Simulation summary

alpha-aluminum oxide, Ni_Al center, charge 0, spin 1/2, about C1 symmetry, nucleus: Al with 6 O at 1.84 to 1.98 Å, 3.49 Å from the atom with the most spin by HSE (remark: the isotropic part lacks core polarization) → principal ²⁷Al hyperfine value (smallest in size) 2.27 MHz, principal ²⁷Al hyperfine value (middle in size) 2.65 MHz, principal ²⁷Al hyperfine value (largest in size) 4.81 MHz
wurtzite AlN [P63mc], Mo on Al's site, charge -1, spin 2, about C1 symmetry, nucleus: Al with 4 N at 1.82 to 1.91 Å, 3.21 Å from the atom with the most spin by HSE (remark: the isotropic part lacks core polarization) → principal ²⁷Al hyperfine value (smallest in size) 5.40 MHz, principal ²⁷Al hyperfine value (middle in size) 6.44 MHz, principal ²⁷Al hyperfine value (largest in size) 7.12 MHz